First-principles data

Calculations on LaSnO (P4/nmm) with DFT (PBEsol) yield a calculated band gap of 0.00 eV.
With M06-2X, we obtain for Cd₆STe₅ (P3m1) a calculated band gap of 3.46 eV.
Calculations on stannite Cu₂HgSiTe₄ with HSE06 hybrid DFT yield a calculated band gap of 0.87 eV.
Calculations on ordered CdS₀.₅Se₀.₅ (Fddd) with HSE06 hybrid DFT yield a calculated band gap of 0.67 eV.